{"formula": "La2Zn17", "sg": "R-3m, #166", "xc": "r2SCAN meta-GGA", "net spin moment [μB/atom]": 0.00}